Simulation summary

When an interstitial nickel atom in AlN (isotropic average, defect density 1e20 cm-3, +2 charge state, 2 unpaired spins, electron-phonon scattering not included) is calculated with PBEsol (partly with r²SCAN force constants) + T-matrix and Boltzmann transport (remark: the same calculation in r2SCAN missed its lab check on dopants that give free carriers; the defect's scattering is probably a little low; leaves out scattering by the defect's spin or reorientation), the phonon thermal conductivity at 300 K including only the defect's force-constant perturbation and not its mass is 196 W m⁻¹ K⁻¹. We ran r²SCAN with semicore states on an O atom (bonded to 4 Zn at 1.89 to 2.03 Å) in a-In-Zn-O (cation ratio In:Zn = 1:2) (defect-free, melt-quenched sample 2) (remark: such values missed their lab check; a learned potential made the glass) and found that its ¹⁷O C_Q is 1.08 MHz. When the gas-phase dissociation Zn(NEtMe) → Zn + NEtMe is calculated with PBE0-D3(BJ)//ωB97X-D3(BJ) (remark: not checked against measurements), the BDE at 0 K is 0.38 eV. We ran CCSD(T)//ωB97X-D3(BJ) on the gas-phase dissociative electron attachment e⁻ + InFBr2 → InFBr⁻ + Br (remark: not checked against measurements) and found that its thermochemical reaction threshold ΔE(0 K) is -0.16 eV.